crystal & space group & case & functional & remark & result & observed \\
\hline
titanium telluride TiTe$_3$ & P2$_1$/m, #11 & 2 GPa & r²SCAN+D3(BJ) & - & density of states within about 0.2 eV of the Fermi level 0.329 states/eV per atom & - \\
Ta3Cr & P4/mmm & +2% biaxial strain in the (100) plane, other dimensions held & MS1 & - & density of states within about 0.2 eV of the Fermi level 1.188 states/eV per atom; mean Fermi velocity 4.276 10⁵ m/s; energy relative to the unstrained cell 16.84 meV/atom; mean in-plane stress, positive in tension 8.219 GPa & - \\
intermetallic Ir$_7$Sn & Fm-3m, #225 & - & rVV10 & - & density of states within about 0.2 eV of the Fermi level 0.894 states/eV per atom & - \\
intermetallic InPd & P6$_3$/mmc, #194 & - & DFT (r2SCAN) & - & density of states within about 0.2 eV of the Fermi level 0.331 states/eV per atom; mean Fermi velocity 9.784 10⁵ m/s & - \\
In$_4$NPAs$_2$ & R3m, #160 & uniaxial ε_[1-100] = +2%, ε$_⊥$ = 0 & DFT (r2SCAN) & - & density of states within about 0.2 eV of the Fermi level 0.077 states/eV per atom; energy relative to the unstrained cell 3.029 meV/atom; uniaxial stress, positive in tension 1.944 GPa & - \\
intermetallic MgAl$_5$ & P-6m2, #187 & - & PBEsol+D3 & - & density of states within about 0.2 eV of the Fermi level 0.422 states/eV per atom & - \\
V6GeSn & Pm-3 & - & hybrid DFT (HSE06) & - & density of states within about 0.2 eV of the Fermi level 1.115 states/eV per atom & - \\
intermetallic Sr$_2$AgZn & Amm2, #38 & - & r²SCAN+D3(BJ) & - & density of states within about 0.2 eV of the Fermi level 0.664 states/eV per atom; mean Fermi velocity 4.357 10⁵ m/s & - \\
barium nickel rhodium phosphide BaNiRhP$_2$ & I-4m2, #119 & - & DFT-PBEsol & - & density of states within about 0.2 eV of the Fermi level 0.850 states/eV per atom & - \\
copper tin telluride Cu$_2$SnTe$_3$ & Imm2, #44 & biaxial ε$_∥$ = +1%, (010) plane & HLE17 & - & density of states within about 0.2 eV of the Fermi level 0.103 states/eV per atom & - \\
intermetallic LiRhAl$_2$ & Fm-3m, #225 & - & DFT-PBEsol & - & density of states within about 0.2 eV of the Fermi level 0.367 states/eV per atom; mean Fermi velocity 8.206 10⁵ m/s; Drude plasma energy (mean over directions) 7.181 eV; resistivity times mean free path, ρλ (mean over directions) 8.322 10⁻¹⁶ Ω m² & - \\
TiRuAl6 & P4/mmm & - & DFT (r2SCAN) & - & density of states within about 0.2 eV of the Fermi level 0.373 states/eV per atom & - \\
TiPtS$_2$Se$_2$ & P-3m1, #164 & 1.5 GPa & DFT (LDA) & - & density of states within about 0.2 eV of the Fermi level 0.256 states/eV per atom & - \\
strontium iridium boride SrIr$_3$B$_2$ & P6/mmm, #191 & constrained to the BaIr$_3$B$_2$ lattice & PBEsol+SOC & - & density of states within about 0.2 eV of the Fermi level 0.183 states/eV per atom & - \\
TaWSe$_2$Te$_2$ & P-6m2, #187 & - & DFT (LDA) & - & density of states within about 0.2 eV of the Fermi level 0.748 states/eV per atom & - \\
intermetallic Ta$_3$Mo$_4$ & R-3m, #166 & - & mBEEF & - & density of states within about 0.2 eV of the Fermi level 0.470 states/eV per atom & - \\
SrCaMg$_4$Ga$_2$Sn$_2$ & Amm2, #38 & - & DFT (r2SCAN) & - & density of states within about 0.2 eV of the Fermi level 0.259 states/eV per atom & - \\
B2 MnPd & Pm-3m, #221 & biaxial ε$_∥$ = -1.2%, (001) plane & hybrid DFT (HSE06) & not the ground state & density of states within about 0.2 eV of the Fermi level 0.309 states/eV per atom; spin polarisation near the Fermi level -11.04 %; largest spin moment on one atom 4.486 μB; mean in-plane stress, positive in tension 1.779 GPa & unstrained MnPd (CuAuI type, P4/mmm): ordered moment 4.4 μB (for Mn, 298 K, neutron diffraction) \\
LaPt2Cd2 & I4/mmm & on the lattice of LaPt2Sn2 & hybrid DFT (HSE06) & - & density of states within about 0.2 eV of the Fermi level 0.506 states/eV per atom & - \\
Pt2 V1 W1 & #65 & - & optB86b-vdW & - & density of states within about 0.2 eV of the Fermi level 0.868 states/eV per atom; mean Fermi velocity 3.630 10⁵ m/s & - \\
bcc Ta & - & - & mBEEF & - & density of states within about 0.2 eV of the Fermi level 1.304 states/eV per atom; mean Fermi velocity 6.273 10⁵ m/s & - \\
copper nickel phosphide CuNiP & F-43m, #216 & - & OFR2 & - & density of states within about 0.2 eV of the Fermi level 0.572 states/eV per atom; mean Fermi velocity 6.448 10⁵ m/s & - \\
intermetallic ScHfRuCu & F-43m, #216 & - & DFT-PBEsol & - & density of states within about 0.2 eV of the Fermi level 0.609 states/eV per atom; mean Fermi velocity 4.421 10⁵ m/s; shear modulus (Hill average) 51.03 GPa; Young's modulus (Hill average) 137.7 GPa; elastic constant C11 197.8 GPa; elastic constant C12 129.0 GPa & - \\
intermetallic Ca$_2$Pt$_3$Zn & R-3m, #166 & - & hybrid DFT (HSE06) & - & density of states within about 0.2 eV of the Fermi level 0.265 states/eV per atom; shear modulus (Hill average) 52.48 GPa; Young's modulus (Hill average) 136.9 GPa; elastic constant C11 212.8 GPa; elastic constant C12 71.81 GPa; elastic constant C13 70.93 GPa & - \\
intermetallic NbNi$_2$Ga & P4/mmm, #123 & - & SCAN & - & density of states within about 0.2 eV of the Fermi level 0.640 states/eV per atom; mean Fermi velocity 4.707 10⁵ m/s & - \\
Si5C & P3m1 & +0.8% biaxial strain in the (0001) plane & r²SCAN+rVV10 & - & density of states within about 0.2 eV of the Fermi level 0.060 states/eV per atom; energy relative to the unstrained cell 1.368 meV/atom; mean in-plane stress, positive in tension 1.712 GPa & - \\
vanadium ruthenium cobalt silicide VRuCoSi$_3$ & R3m, #160 & biaxial ε$_∥$ = +2%, (0001) plane & N12 & - & density of states within about 0.2 eV of the Fermi level 0.781 states/eV per atom; energy relative to the unstrained cell -0.099 meV/atom; mean in-plane stress, positive in tension -3.623 GPa & - \\
intermetallic AgPtCu & P4/nmm, #129 & - & optB88-vdW & - & density of states within about 0.2 eV of the Fermi level 0.377 states/eV per atom & - \\
CoGa & P213 & - & AM05 & - & density of states within about 0.2 eV of the Fermi level 0.976 states/eV per atom; largest spin moment on one atom 0.000 μB & - \\
intermetallic SrZn$_2$Al$_2$ & P4/mmm, #123 & - & optPBE-vdW & - & density of states within about 0.2 eV of the Fermi level 0.325 states/eV per atom & - \\
WC-type NbN & - & uniaxially strained by -3% along [11-20] & DFT (LDA) & - & density of states within about 0.2 eV of the Fermi level 0.112 states/eV per atom; energy relative to the unstrained cell 17.49 meV/atom; uniaxial stress, positive in tension -18.18 GPa & - \\
tungsten molybdenum carbide WMoC$_2$ & Pmm2, #25 & - & r²SCAN-L & - & density of states within about 0.2 eV of the Fermi level 0.185 states/eV per atom; mean Fermi velocity 4.798 10⁵ m/s & - \\